First-principles data

## ordered Hf₀.₅Zr₀.₅O₂ in Pc, F-La pair (F_{O}–La_{Hf}), polar orthorhombic phase, Hf and Zr in alternate (001) planes, charge +1, spin 1/2, on the O site with 1 Hf and 2 Zr at a mean 2.11 Å, about C1 symmetry, nucleus: Zr with 7 O at 2.01 to 2.35 Å, 2.11 Å from the atom with the most spin
HSE06 results
remark: a lower, rearranged state exists; the isotropic part is numerically unsure by about 3 MHz; the isotropic part lacks core polarization
⁹¹Zr isotropic hyperfine coupling constant: 14.7 MHz

## alpha-quartz SiO2 in P3221, Zr on Si's site next to Zr on Si's site, charge +1, spin 1/2, about C1 symmetry, nucleus: Zr with 4 O at 1.91 to 2.10 Å, part of the defect, 2.1 Å from the atom with the most spin
r2SCAN on HSE06 geometries results
remark: the isotropic part is numerically unsure by about 3 MHz; the isotropic part lacks core polarization; in a test radical the isotropic part was over 25% off the all-electron value
⁹¹Zr isotropic hyperfine coupling constant: 14.2 MHz

## zircon-type ZrSiO₄, N-vacancy pair (N_{O}–V_{O}), charge +2, spin 1/2, about Cs symmetry, nucleus: Zr with 6 O at 2.01 to 2.22 Å and 1 N at 2.28 Å, 2.28 Å from the atom with the most spin
PBEsol on HSE06 geometries results
remark: the isotropic part is numerically unsure by about 3 MHz; the isotropic part lacks core polarization
⁹¹Zr isotropic hyperfine coupling constant: 8.76 MHz

## monoclinic ZrO2 in P21/c, Cl on O's site next to interstitial O, charge -2, spin 1/2, on the O site with 3 Zr at a mean 2.09 Å, about C1 symmetry, nucleus: Zr with 7 O at 2.05 to 2.28 Å, 5.63 Å from the atom with the most spin
HSE06 results
remark: hardly checked against measurements for such a metal; much of the isotropic part may be the PAW potential's error; the isotropic part is numerically unsure by about 3 MHz; the orbital term is left out, and may be large; the isotropic part lacks core polarization
⁹¹Zr isotropic hyperfine coupling constant: -5.15 MHz

## 2H-aluminum nitride, Zr-H pair (Zr_{Al}–Hᵢ), charge +1, spin 1/2, about Cs symmetry, nucleus: Zr with 5 N at 2.04 to 2.90 Å and 1 H at 2.09 Å, part of the defect, 2.09 Å from the atom with the most spin
r2SCAN on HSE06 geometries results
remark: this charge is never the stable one; the isotropic part is numerically unsure by about 3 MHz; the isotropic part lacks core polarization; in a test radical the isotropic part was over 25% off the all-electron value
⁹¹Zr isotropic hyperfine coupling constant: 7.43 MHz

## ferroelectric orthorhombic hafnium oxide, Ti-Zr pair (Ti_{Hf}–Zr_{Hf}), charge -2, spin 1, about C1 symmetry, nucleus: Zr with 7 O at 2.03 to 2.35 Å, part of the defect, 3.67 Å from the atom with the most spin
DD-PBE0 on HSE06 geometries results
remark: hardly checked against measurements for such a metal; the isotropic part is numerically unsure by about 3 MHz; the electron may be partly the host's own; the isotropic part lacks core polarization
⁹¹Zr isotropic hyperfine coupling constant: 1.57 MHz